DFT results

Task: estimate the r²SCAN+rVV10 result for the reaction Si-N + CH3OH → Si-OCH3 + H-N of one molecule with one Si-N bond in amorphous Si36N22C28H54 (SiCN:H, [H] = 39 at.%) (at one representative 1.76 Å Si–N bond, attacked Si coordinated by 4 N, leaving N by 1 H and 2 Si at 112° and 113° to that bond) (remark: the glass is a bond-switching model).
Answer: ΔE_ZPE (free gas + empty glass → pre-reactive complex) 0.05 eV

Q: What does r²SCAN+rVV10 give for the reaction Si-O + H2O → Si-OH + H-O of one molecule with one Si-O bond in densified vitreous SiO2 (one representative site, d(Si–O) = 1.63 Å, ∠Si–O–Si = 131°, attacked Si bound to 4 O, leaving O to 2 Si) (remark: the glass is a bond-switching model; other bonds change too)?
A: The ΔE_ZPE (free gas + empty glass → pre-reactive complex) is 0.15 eV.

Q: What does r²SCAN+rVV10 give for the reaction Si-Si + HF → Si-F + H-Si of one molecule with one Si-Si bond in silicon-rich hydrogenated amorphous silicon nitride (SiN:H) with 13% H (modelled as Si52N56H16) (at one 2.41 Å bond picked as typical, with the attacked Si bonded to 1 H, 2 N and 1 Si, and the leaving Si to 3 N and 1 Si at angles of 107°, 110° and 111° to the bond) (remark: the glass is a bond-switching model)?
A: The ΔE_ZPE (free gas + empty glass → pre-reactive complex) is 0.05 eV and the ZPE correction to the reaction energy (from the gas-phase molecule and pristine glass) is 0.08 eV.

Q: What does r²SCAN+rVV10 give for the reaction Hf-N + H2O → Hf-OH + H-N of one molecule with one Hf-N bond in amorphous Hf2Si2O5N2 (at one 2.08 Å bond picked for a low transition state and for a low product, with the attacked Hf bonded to 3 N and 2 O, and the leaving N to 1 Si and 2 Hf at angles of 97° and 117° to the bond) (remark: a learned potential made the glass; other bonds change too)?
A: The ΔE_ZPE (free gas + empty glass → pre-reactive complex) is 0.11 eV.

Task: estimate the r²SCAN+rVV10 result for the reaction Si-CH3 + HF → Si-F + CH4 of one molecule with one Si-CH3 bond in hydrogenated amorphous SiC with 42 atomic percent hydrogen (simulated as Si40C44H60) (attack at Si in 4-fold C coordination, breaking a typical 1.88 Å bond to C, which has 3 H and 1 Si nearest neighbors and bond angles of 106°, 108° and 120° with that bond) (remark: the glass is a bond-switching model).
Answer: ΔE_ZPE (free gas + empty glass → pre-reactive complex) 0.06 eV, zero-point energy correction to the transition-state energy relative to the free gas and the empty glass -0.04 eV and ΔE_ZPE for the reaction of the free gas with the empty glass, with the by-product removed to the gas phase 0.03 eV

Q: What does r²SCAN+rVV10 give for the reaction Si-O + NH3 → Si-NH2 + H-O of one molecule with one Si-O bond in amorphous Si2N2O (at one 1.61 Å bond picked as typical, with the attacked Si bonded to 3 O and 1 N, and the leaving O to 2 Si at an angle of 122° to the bond) (remark: a learned potential made the glass; other bonds change too)?
A: The ΔE_ZPE (free gas + empty glass → pre-reactive complex) is 0.18 eV.

Task: estimate the r²SCAN+rVV10 result for the reaction P-O + HCl → P-Cl + H-O of one molecule with one P-O bond in PSG with a 1:8 P:Si atomic ratio (modeled as Si32P4O74) (local geometry of one site picked for a low-energy final state: 1.58 Å bond from the attacked P (4 O ligands) to the leaving O (bound to 1 P and 1 Si, 143° apart)) (remark: the glass is a bond-switching model).
Answer: ΔE_ZPE (free gas + empty glass → pre-reactive complex) 0.06 eV and ZPE correction to the reaction energy (from the gas-phase molecule and pristine glass) 0.14 eV

Task: estimate the r²SCAN+rVV10 result for the reaction Hf-O + HCl → Hf-Cl + H-O of one molecule with one Hf-O bond in a-HfSiO4 (at one representative 2.11 Å Hf–O bond, attacked Hf coordinated by 6 O, leaving O by 1 Si and 2 Hf at 92° and 135° to that bond) (remark: a learned potential made the glass).
Answer: ΔE_ZPE (free gas + empty glass → pre-reactive complex) 0.08 eV

Q: What does r²SCAN+rVV10 give for the reaction Si-O + H2 → Si-H + H-O of one molecule with one Si-O bond in organosilicate glass (SiCOH) with two methyl groups to three Si (modelled as Si27C18O45H54) (at one 1.61 Å bond picked as typical, with the attacked Si bonded to 4 O, and the leaving O to 2 Si at an angle of 145° to the bond) (remark: the glass is a bond-switching model)?
A: The ΔE_ZPE (free gas + empty glass → pre-reactive complex) is 0.03 eV, the zero-point energy correction to the transition-state energy relative to the free gas and the empty glass is 0.13 eV and the ZPE correction to the reaction energy (from the gas-phase molecule and pristine glass) is 0.25 eV.

Task: estimate the r²SCAN+rVV10 result for the reaction P=O + NH3 → P(NH2)-OH of one molecule with one P=O bond in B- and P-doped silica glass with B:P:Si = 3:2:14 (simulated as Si28B6P4O75) (at one 1.45 Å bond picked for a low transition state, with the attacked P bonded to O at 1.45, O at 1.56, O at 1.57 and O at 1.58 Å, and the double bond's O to P at 1.45 Å, the 1st of 2 such) (remark: the glass is a bond-switching model).
Answer: ΔE_ZPE (free gas + empty glass → pre-reactive complex) 0.06 eV, zero-point energy correction to the transition-state energy relative to the free gas and the empty glass 0.00 eV and ZPE correction to the reaction energy (from the gas-phase molecule and pristine glass) 0.13 eV

Task: estimate the r²SCAN+rVV10 result for the reaction Si-C + NH3 → Si-NH2 + H-C of one molecule with one Si-C bond in amorphous Si46N32C26H28 (SiCN:H, [H] = 21 at.%) (one site selected for low TS energy, d(Si–C) = 1.96 Å, attacked Si with 1 H and 3 C neighbors, leaving C with 4 Si, ∠Si–C–Si = 87°, 99°, 117° from the attacked bond) (remark: the glass is a bond-switching model; this glass's gap and easiest reactions may be those of defects).
Answer: ΔE_ZPE (free gas + empty glass → pre-reactive complex) 0.06 eV and ZPE correction to the reaction energy (from the gas-phase molecule and pristine glass) 0.08 eV

Q: What does r²SCAN+rVV10 give for the reaction Si-O + NH3 → Si-NH2 + H-O of one molecule with one Si-O bond in amorphous Si4O5N2 (at one 1.67 Å bond picked for a low transition state and for a low product, with the attacked Si bonded to 3 O and 1 N, and the leaving O to 2 Si at an angle of 91° to the bond) (remark: a learned potential made the glass; other bonds change too; the molecule is no longer intact at the start)?
A: The ΔE_ZPE (free gas + empty glass → pre-reactive complex) is 0.17 eV.

Q: What does r²SCAN+rVV10 give for the reaction Si-H + H2O → Si-OH + H2 of one molecule with one Si-H bond in a-Si:H (10% H, H12Si108 cell) (at one 1.49 Å bond picked as typical, with the attacked Si bonded to H at 1.49, H at 1.49, Si at 2.30 and Si at 2.30 Å, and the leaving H to 1 Si) (remark: a learned potential made the glass; some cells of the glass have a lower form)?
A: The ΔE_ZPE (free gas + empty glass → pre-reactive complex) is 0.08 eV, the zero-point energy correction to the transition-state energy relative to the free gas and the empty glass is -0.05 eV and the ΔE_ZPE for the reaction of the free gas with the empty glass, with the by-product removed to the gas phase is -0.15 eV.

Q: What does r²SCAN+rVV10 give for the reaction Si-C + H2O → Si-OH + H-C of one molecule with one Si-C bond in a-SiOCN (11 at.% H, Si40O40N18C10H14 supercell) (for one 1.98 Å Si–C bond selected for low transition-state energy, attacked Si coordinated by 3 O and 1 C, leaving C by 2 H and 2 Si, at 101°, 102° and 140° to the breaking bond) (remark: the glass is a bond-switching model)?
A: The ΔE_ZPE (free gas + empty glass → pre-reactive complex) is 0.13 eV, the zero-point energy correction to the transition-state energy relative to the free gas and the empty glass is 0.00 eV and the ZPE correction to the reaction energy (from the gas-phase molecule and pristine glass) is 0.10 eV.

Task: estimate the r²SCAN+rVV10 result for the reaction Si-O + HCl → Si-Cl + H-O of one molecule with one Si-O bond in Si36F8O68 model of FSG (SiOF) containing 7 atom % F (at one 1.62 Å bond picked for a low product, with the attacked Si bonded to 1 F and 3 O, and the leaving O to 2 Si at an angle of 135° to the bond) (remark: the glass is a bond-switching model).
Answer: ΔE_ZPE (free gas + empty glass → pre-reactive complex) 0.03 eV, zero-point energy correction to the transition-state energy relative to the free gas and the empty glass 0.01 eV and ZPE correction to the reaction energy (from the gas-phase molecule and pristine glass) 0.14 eV

Task: estimate the r²SCAN+rVV10 result for the reaction Si-N + CH3OH → Si-OCH3 + H-N of one molecule with one Si-N bond in hydrogenated amorphous silicon nitride (SiN:H) with 20% H (modelled as Si44N62H26) (at one 1.76 Å bond picked as typical, with the attacked Si bonded to 4 N, and the leaving N to 1 H and 2 Si at angles of 103° and 121° to the bond) (remark: the glass is a bond-switching model; other bonds change too).
Answer: ΔE_ZPE (free gas + empty glass → pre-reactive complex) 0.10 eV